Crystal & Symmetry & System & Theory & Remark & Result & expt. \\
\hline
orthorhombic BaPbSi & Pmn21, no. 31 & - & r²SCAN & - & r2SCAN electronic dielectric constant 20.02 & - \\
rhombohedral ScGa3O6 & R3, no. 146 & - & r²SCAN & - & cell volume per atom 10.2 Å3/atom & - \\
trigonal Fe3CoSi4(2-1-11) surface & P3, no. 143 & - & GGA-PBEsol & - & γ_surf 2.71 J m-2 & - \\
orthorhombic TmTh2Pt2AgSn3 & Imm2, no. 44 & - & r2SCAN+rVV10 & - & calculated density 10.84 g/cm³; energy relative to competing phases 31 meV/atom & - \\
cubic Dy2O3 & - & - & HSE & 4f levels left out & calculated energy band gap 5.48 eV & band gap 4.9 eV \\
monoclinic Gd2RhIrB4 & P21/m, no. 11 & - & r2SCAN+rVV10 & - & bulk elastic modulus 190 GPa & - \\
Pb5SeS4 & I4/m & temperature: 300 & Boltzmann equation in r2SCAN & - & mean relative spectral width of the phonon modes at 300 K from Boltzmann transport theory at the r²SCAN level 15.01 % & - \\
monoclinic RuVO4 & P21, no. 4 & - & r²SCAN & - & E_f -1.93 eV per atom & - \\